Computed values

[r2SCAN] bcc chromium: unscreened Drude plasma energy = 1.98 eV, lowest plasmon frequency = 11.59 eV, fraction of incident sunlight absorbed by an opaque specimen = 47 %, T_vis of a 10 nm film = 19 %, average imaginary part of the interband relative permittivity (800–2500 nm) = 21
[r2SCAN+rVV10] monoclinic NaSCN·2H₂O (#15): distance to the convex hull = 89 meV atom⁻¹, E_coh = 4.00 eV/atom, theoretical density = 1.63 g/cm^3
[r2SCAN] ScHfNb2C4 (R3m): enthalpy of formation = -0.78 eV/atom
[r2SCAN+rVV10] triclinic C₃₂H₃₆Cl₂N₄O₄Ru (#2): shortest H–Cl bond length = 2.11 Å
[r2SCAN] BaCu2GaAl2 (Cmcm): average imaginary part of the interband relative permittivity (800–2500 nm) = 29
[r2SCAN] tetragonal KBaBiO₄ (#107): shortest Bi–O bond length = 2.02 Å, shortest Ba–O bond length = 2.56 Å, shortest K–O bond length = 2.67 Å
[r2SCAN] orthorhombic Nb₃BAs (#63): imaginary part of the dielectric constant due to interband transitions at 3 eV = 17, imaginary part of the dielectric constant due to interband transitions at 5 eV = 12
[r2SCAN] kuznetsovite (Hg₃(AsO₄)Cl): oxygen 2p occupation number per atom = 5.1, O 2p-band center vs. VBM (occupied states) = -2.75 eV, chlorine 3p occupation number per atom = 5.7, Cl 3p-band center vs. VBM (occupied states) = -1.32 eV
[r2SCAN+rVV10] monoclinic CaYbI₄ (#12): average volume per atom = 39.6 Å³/atom
[r2SCAN] triclinic titanium niobium oxide (#1): elastic stiffness constant C11 = 306 GPa, elastic stiffness constant C12 = 122 GPa, elastic stiffness constant C13 = 99.3 GPa, elastic stiffness constant C22 = 285 GPa, elastic stiffness constant C23 = 79.1 GPa, elastic stiffness constant C33 = 319 GPa
[r2SCAN] tetragonal calcium carbide (#139) (remark: elastically unstable): theoretical density = 2.23 g/cm^3 [experimental value: density = 2.22 g/cm³ (specific gravity)]
[r2SCAN] tetragonal Sc₂AlSi₂ (#127): shear modulus of elasticity = 80.4 GPa, Young's modulus (Y) = 193 GPa, lateral contraction ratio ν = 0.20, theoretical density = 3.32 g/cm^3, K = 108 GPa, universal elastic anisotropy index = 0.26